Computed values

Formula, Theory, Remark, log10 of the doping limit in cm⁻³
WS2 doped to 10^20.6 cm⁻³ with tantalum and grown at 1100 °C with the anion chemical potential a fraction 0.7 of the way from the anion-poor to the anion-rich limit, VASP (PBEsol with hybrid band edges), "in holes, at the solubility limit", 20.57